DFT results

## NiAs-type TiSe [P63/mmc], Ru substituting for Ti, 1 in 18
PBEsol results
electronic DOS in a window of about ±0.4 eV centered on the Fermi energy: 0.684 states/eV per atom

## GaZnAg2Sc4 [R-3m], Ta at the Sc position (TaSc) (next to 4 Ag, 3 Ga and 1 Zn), 1 in 16
r2SCAN+SOC results
electronic DOS in a window of about ±0.4 eV centered on the Fermi energy: 0.770 states/eV per atom

## Ag2Ba2AsSb [Amm2]
MACE-MPA-0 (machine-learned potential) results
volume per atom: 30.2 Å³ per atom

## double perovskite PtZnLa2O6, (010) face, 8.6 Å film
HISS results
IP: 6.75 eV

## Fe2P2O7 [P21/c], (010) surface, 4.9 Å film
r2SCAN+rVV10 results
surface energy per unit area: 0.83 J m-2

## Al2WTi3C2 [P3m1], (11-20) face, 4.5 Å film
r2SCAN+SOC results
remark: doubtful: it includes the strain energy of another functional's geometry
surface energy per unit area: 2.66 J m-2

## TiNbGe [P-62m]
r2SCAN results
a-axis length: 6.889 angstrom
unit cell dimension c: 3.602 angstrom
ρ: 7.181 g/cm3
mean nearest-neighbor separation: 2.613 angstrom
shortest interatomic distance: 2.515 angstrom

## Cd4S3Te [Cm], (010) face, 6.4 Å film
PBEsol results
IP: 5.83 eV

## FeCs2F6 [P-3m1]
HSE06 results
net magnetic moment μ: 0.22 μ_B/atom

## K2MnCl4Br2 [I4/mmm]
r2SCAN results
net magnetic moment μ: 0.33 μ_B/atom

## MgY6Ru5 [C2/m], Fe substituting for Ru (site 3 of 3), 1 in 10
HSE06 results
electronic DOS in a window of about ±0.4 eV centered on the Fermi energy: 0.422 states/eV per atom
near-E_F spin polarization: -1.96 %
net spin magnetisation per cell: 3.021 μB
largest atomic spin magnetic moment: 3.344 μB

## zinc-blende GaN [F-43m], Li substituting for Ga, 1 in 16
DD-r2SCANH results
remark: doubtful
net spin magnetisation per cell: 0.250 μB
largest atomic spin magnetic moment: 0.041 μB

## Ti3Si [Pm-3n], Nb at the Ti position (NbTi), 1 in 24
r2SCAN results
substitutional energy: -0.01 eV

## Ga2Au2MgSr [P-3m1], (10-10) face, 15.4 Å film
PBEsol results
E_vac − E_F: 4.39 eV

## In2Ag7Ba3 [R-3m]
BEEF-vdW results
remark: doubtful: it includes the strain energy of another functional's geometry
formation energy per atom: -0.17 eV atom⁻¹

## Mg6S5Se [C222]
TPSS results
remark: doubtful
hole effective mass (harmonic mean over directions): 0.693 m0